First-principles data

crystal	symmetry	method	result
Cs4MgAs2	R-3m	r2SCANh	calculated band gap 1.13 eV
BaPbHf2O6	Imm2	HSE	formation energy per atom -3.11 eV atom⁻¹